Ni₅Ge₃ (C2/c), at 15 GPa; PET-OMAD-S (machine-learned potential); mean atomic volume 11.1 Å^3/atom
CuRhCs₄C₄ (P3̄m1), +1.5% biaxial strain in the (11-20) plane; vdW-DF; theoretical VBM–CBM gap 0.93 eV